Simulation summary

* GaAl2As3 (P3m1): PET-OMat-S+D3(BJ) (machine-learned potential) V/N 22.8 Å³/atom
* Zr2NiSi4 (Cmcm): PBE V/N 15.9 Å³/atom